Computed values

a-Hf-Al-O (cation ratio Hf:Al = 54:46) by r²SCAN with HSE06's shift (remark: a learned potential made the glass) -> computed Tauc gap 5.74 eV, index of refraction (n) for 633 nm light 1.915
amorphous Bi12Te88 oxide by r²SCAN with HSE06's shift (remark: a learned potential made the glass) -> computed Tauc gap 3.50 eV, index of refraction (n) for 633 nm light 2.221
a-Zr-Al-La-Nb-O (cation ratio Zr:Al:La:Nb = 41:28:20:11) by r²SCAN with HSE06's shift (remark: a learned potential made the glass) -> computed Tauc gap 4.68 eV, index of refraction (n) for 633 nm light 2.041
amorphous As26Ge9Te65 by r²SCAN with HSE06's shift (remark: a learned potential made the glass; this method failed a lab check: Tauc gap, between like materials) -> computed Tauc gap 0.656 eV
amorphous germanium-tellurium-sulfur (20 at.% Ge, 52 at.% Te and 28 at.% S) by r²SCAN with HSE06's shift (remark: a learned potential made the glass; this method failed a lab check: Tauc gap, between like materials) -> computed Tauc gap 0.892 eV
amorphous Zr42Ti31Hf27 oxide by r²SCAN with HSE06's shift (remark: a learned potential made the glass) -> computed Tauc gap 4.40 eV, index of refraction (n) for 633 nm light 2.201
amorphous antimony-selenium (49 at.% Sb and 51 at.% Se) by r²SCAN with HSE06's shift (remark: a learned potential made the glass; this method failed a lab check: Tauc gap, between like materials) -> computed Tauc gap 0.923 eV
amorphous indium-antimony-tellurium (18 at.% In, 10 at.% Sb and 72 at.% Te) by r²SCAN with HSE06's shift (remark: a learned potential made the glass; this method failed a lab check: Tauc gap, between like materials) -> computed Tauc gap 0.739 eV
amorphous indium-germanium-tellurium (15 at.% In, 49 at.% Ge and 36 at.% Te) by r²SCAN with HSE06's shift (remark: a learned potential made the glass; this method failed a lab check: Tauc gap, between like materials) -> computed Tauc gap 0.351 eV
a-Si-Li-Zr-O (cation ratio Si:Li:Zr = 57:23:20) by r²SCAN with HSE06's shift (remark: a learned potential made the glass) -> computed Tauc gap 5.84 eV, index of refraction (n) for 633 nm light 1.655
a-Zr-Ta-Ti-O (cation ratio Zr:Ta:Ti = 54:27:19) by r²SCAN with HSE06's shift (remark: a learned potential made the glass) -> computed Tauc gap 4.53 eV, index of refraction (n) for 633 nm light 2.186
amorphous germanium-antimony-selenium (10 at.% Ge, 11 at.% Sb and 79 at.% Se) by r²SCAN with HSE06's shift (remark: a learned potential made the glass; this method failed a lab check: Tauc gap, between like materials) -> computed Tauc gap 1.45 eV